First-principles data

Task: estimate the RPBE result for a 4-atom Ni cluster on bare Ti-terminated TiN(111) (unreacted with the surface) (remark: the same calculation in r2SCAN+rVV10 missed its lab check; the program warned about an electronic state; the slab's magnetism may be an artefact).
Answer: energy of the heaped or upright form less the flat-lying form 1.63 eV